Computed values

We ran r²SCAN+rVV10 on the etch step (*Si)SiH2(OH) + HF(g) → *SiH + SiH2F(OH)(g) (HF breaking the last Si-Si back bond) on Si(111):H with one H per top Si (1.15 nm² surface cell) and found that its ΔZPE of activation from the adsorbed state is -0.12 eV, its difference in zero-point vibrational energy between the transition state and the separated reactants is -0.03 eV, its ZPVE correction to the adsorption energy before reaction is 0.08 eV and its ΔZPE of reaction (separated reactants → separated products) is 0.02 eV.
When the etch step (*O)3Si(OCH3) + HF(g) + H2O(g) → (*O)3SiF + CH3OH(g) + H2O(g) (HF replacing OCH3, with H2O as the proton's relay) on α-cristobalite SiO2(101) at a single-silanol coverage of 4.9 groups/nm² (1.63 nm² surface cell) is calculated with r²SCAN+rVV10, the ZPE correction to Ea (adsorbed state → TS) is 0.00 eV, the transition-state ZPVE relative to that of the separated reactants is 0.19 eV, the zero-point contribution to the pre-reaction co-adsorption energy of the two molecules is 0.19 eV and the ΔZPE of reaction (isolated reactants to isolated products) is 0.06 eV.